Simulation summary

Be2Si2As3P (#5) | r2SCAN meta-GGA | calculated least direct gap: 1.34 eV
Ti3CBi (#221) | r2SCAN+rVV10 | shear modulus: 39 GPa | Young's modulus: 107 GPa
ZrOsSi (Pnma), (001) surface | r2SCAN meta-GGA | work function: 3.15 eV
Ga5RuMn4 (#83) | r2SCAN meta-GGA | magnetic moment: 0.00 μB per atom
RbNa2TaO4 (I-42m) | r2SCAN meta-GGA | bulk modulus: 43 GPa
HoSe2 (P4/nmm) | r2SCAN+rVV10 | formation energy: -1.82 eV per atom
Ti3ON (#12) | r2SCAN, for the best-conducting or the mean polarisation (remark: above a zero of ε1 at 1.01 eV that is too damped to count) | energy of the lowest plasmon for the best-conducting or the mean polarisation: 9.04 eV
GdK2Cl5 (#62) | r2SCAN+rVV10 (remark: without scattering by spins) | lattice thermal conductivity along a at 300 K by the Boltzmann equation in r2SCAN: 0.71 W/(m K) | lattice thermal conductivity along b at 300 K by the Boltzmann equation in r2SCAN: 1.13 W/(m K) | lattice thermal conductivity along c at 300 K by the Boltzmann equation in r2SCAN: 0.75 W/(m K) | mean lattice thermal conductivity with one isotope of each element at 300 K by the Boltzmann equation in r2SCAN: 0.87 W/(m K) | lattice thermal conductivity in its best direction at 300 K by the Boltzmann equation in r2SCAN: 1.13 W/(m K)
double perovskite strontium nickel molybdate (#87) | r2SCAN meta-GGA | density: 5.84 g/cm³ | energy above competing phases: -27 meV/atom
Sc3N2S (P63/mmc) | r2SCAN meta-GGA | shear modulus: 124 GPa | Young's modulus: 298 GPa
Al2SbP (I-42d) | QSGW with the vertex | band gap by QSGW with the vertex: 2.15 eV | least direct gap by QSGW with the vertex: 2.15 eV
WRu3 (P63/mmc) | DFT (PBEsol) | phonon-limited resistivity at 300 K: 23.0 μΩ cm
CuRe4Ti5 (#123) | Meep, on r2SCAN | wire-grid extinction ratio at 365 nm: 49.0 dB | wire-grid transmittance at 365 nm: 60 %
calcite-type gallium borate | Boltzmann equation in r2SCAN | share of the lattice thermal conductivity that is tunnelling between modes at 300 K by the Boltzmann equation in r2SCAN: 2.10 % | ratio of the best direction's lattice thermal conductivity to the worst's at 300 K by the Boltzmann equation in r2SCAN: 1.03 | lattice thermal conductivity in r2SCAN at 300 K in the worst direction: 16.91 W/(m K) | mean width of the phonons, as a share of their frequency, at 300 K by the Boltzmann equation in r2SCAN: 1.09 % | mean lattice thermal conductivity at 300 K by the Boltzmann equation in r2SCAN: 17.10 W/(m K)
Ir2LaAs2 (#129) | r2SCAN meta-GGA | plasma energy in r2SCAN: 3.37 eV | resistivity at 300 K of a square wire 8 nm wide in r2SCAN: 71.2 μΩ cm | phonon-limited resistivity at 77 K by Ziman's formula in r2SCAN: 9.49 μΩ cm | Drude lifetime of the electrons at 300 K in r2SCAN: 8.1 fs | rise of the phonon-limited resistivity with temperature at 300 K in r2SCAN: 0.355 % per K | ratio of the highest to the lowest resistivity by direction in r2SCAN: 1.31
GaCuSiSe4 (#82) | DD-RSH-CAM with spin-orbit coupling | calculated band gap: 3.09 eV
PdGe2 (#58) | r2SCAN+rVV10 | volume: 17.4 Å³ per atom
palmierite-type strontium phosphate, gap: HSE06, wavelength: 589, thickness: 500 | r2SCAN meta-GGA | calculated Kane energy of the transition across the least direct gap: 0.04 eV
TaRbS5 (#14) | r2SCANh | calculated band gap: 2.43 eV
Zr3TaC2N2 (R-3m) | r2SCAN meta-GGA | formation energy: -1.43 eV per atom
Zr5BaO11 (#14) | r2SCANh | calculated least direct gap: 5.71 eV | calculated band gap with spin-orbit coupling: 5.70 eV | density: 5.12 g/cm³ | energy above competing phases: 88 meV/atom
BeGeP2 (#122) | r2SCAN with the gap of HSE06, with independent particles | highest principal refractive index at 1550 nm: 3.09
YScSe3 (Cmcm) | HSE06 hybrid DFT | calculated band gap: 0.90 eV
ordered Hf1.5Zr0.5N (#6) | linear response in r2SCAN | electron-phonon coupling λ: 0.44